Task: estimate the r2SCAN+D3(BJ) result for CdAg2GeTe2S2 in No. 5 (remark: doubtful: it includes the strain energy of another functional's geometry).
Answer: ΔH_mix relative to Ag2CdGeTe4 (I-4) and Ag2CdGeS4 (I-4) 31.54 meV/atom